First-principles data

Q: What does r²SCAN+rVV10 give for FrNaHgTe2 (Cmme)?
A: The nearest neighbours (Hg–Te) is 2.63 Å, the nearest neighbours (Na–Te) is 3.11 Å and the nearest neighbours (Fr–Te) is 4.01 Å.